Computed values

With rev-vdW-DF2, we obtain for an ordered monolayer of the sulfonic acid C12H26O3S (R-SO3H → RSO3* + H*, R = dodecyl, H* on a surface anion) on adsorbate-free hexagonal-phase La$_2$O$_3$(0001) (Γ = 2.99 molecules nm⁻², 2/cell) (remark: includes a rearrangement of the surface) a number of gauche defects in the chains of 0 per cell, a mean number of surface anchoring bonds of 5 per molecule and an average O–La bond length (molecule–surface) of 2.91 Å.
With DFT-r2SCAN, we obtain for a Ga atom (with a share of the trapped electrons; neighbours O at 1.85, 1.85 and 1.90 Å; nearest metal Zn at 2.53 Å; 2.56 Å from the defect) at interstitial H (charge -1; as a hydroxyl; nearest metals Zn at 2.3 Å, Zn at 2.4 Å, Zn at 2.6 Å, Ga at 2.6 Å and Zn at 2.6 Å) in amorphous Ga-Zn-O with Ga:Zn = 1:5 (remark: a learned potential made the glass; metals trap two of the electrons, and in HSE06 such forms are almost never as stable as charge +1; includes a lasting rearrangement of the glass) an additional s electron count in the atom's sphere compared with its defect-free value of 0.06.
Calculations on the reaction O-H* + AlMe2(OiPr) → O-AlMe(OiPr)* + CH4 (first ligand exchange) on hydroxylated monoclinic ZrO2(-111), with 4.5 bridging OH per nm² (1.33 nm² cell) with r²SCAN+rVV10 (remark: includes a rearrangement of the surface) yield a ΔZPE of adsorption prior to reaction of 0.05 eV.
With LAK on r²SCAN geometries, we obtain for an O atom (bonded to 2 In, 1 Ga and 1 Zn; to 2 In and 1 Ga without the defect; 2.00 Å from the defect) at an O vacancy (charge +2; the missing O was bonded to 2 In, 1 Ga and 1 Zn; nearest metals Ga at 1.6 Å, Zn at 2.1 Å, In at 2.6 Å, In at 2.8 Å and Zn at 3.4 Å) in amorphous In-Ga-Zn oxide (In:Ga:Zn = 2:1:2) (remark: such values missed their lab check; a learned potential made the glass) a ¹⁷O quadrupolar coupling constant C_Q of 4.01 MHz.